First-principles data

According to r2SCAN+rVV10//rev-vdW-DF2, the step in which adsorbed CH3CH2OH and adsorbed O react to give adsorbed CH3CH2O and adsorbed OH on Mo(110) (remark: the same calculation in rev-vdW-DF2 missed its lab check) has an E_a relative to separately adsorbed reactants of 0.14 eV.
At the RPBE//rev-vdW-DF2 level, the step in which adsorbed NH2 and adsorbed O react to give adsorbed NH and adsorbed OH on Ru(0001) shows an E_a relative to separately adsorbed reactants of 1.40 eV.